| Formula | Symmetry | Method | Result |
|---|---|---|---|
| La4P2Cl3 | P-3m1 | r²SCAN+rVV10 | imaginary part of the interband dielectric function at 3 eV 3.8; imaginary part of the interband dielectric function at 5 eV 3.8 |
| Cs2NaGa3F12 | R-3m | r²SCAN shifted to the HSE06 gap | n(0) 1.44; optical dielectric constant 2.08; refractive index at a wavelength of 589 nm 1.45; long-wavelength Δn 0.008; 589 nm birefringence 0.008; reciprocal dispersive power 96 |
| La2Ni3AuGe4 | P-4m2 | r²SCAN | unscreened plasma frequency 4.53 eV; Fermi-surface rms average of vF 5.42 ×10⁵ m/s; ρ0 × λ 13.3 ×10⁻¹⁶ Ω m²; lowest Drude plasma frequency 3.71 eV; ωp,max 4.89 eV; ρ0λ along the best axis 11.3 ×10⁻¹⁶ Ω m² |
| LaZrS3 | Cmcm | r²SCAN | bulk modulus B0 91 GPa |
| C7H7Cl2N | P2_1/c | r²SCAN+rVV10 | computed minimum direct energy gap 4.03 eV |
| Sc4Sn3 | I-43d | r²SCAN | ΔEf -0.72 eV/atom |
| Rb5LiNiSi2O8 | C2/c | HSE | computed minimum direct energy gap 4.52 eV; computed band gap with SOC 4.50 eV |
| Ti4ZnSn | C2/m | r²SCAN | shortest Ti–Zn distance 2.75 Å; smallest titanium–titanium separation d_min 2.76 Å; shortest Ti–Sn distance 2.88 Å |